In2Ni3PdZr2 in P-4m2 by PBEsol => N(E) within ~0.2 eV of E_F 0.748 states/eV per atom, G_VRH 51.44 GPa, Young's modulus (Voigt–Reuss–Hill average) 139.1 GPa, elastic stiffness constant C11 236.8 GPa, elastic stiffness constant C12 95.91 GPa, elastic stiffness constant C13 136.1 GPa
Ca2GaSi in Amm2 by SCAN => N(E) within ~0.2 eV of E_F 0.279 states/eV per atom, avg. Fermi velocity v_F 4.620 10⁵ m/s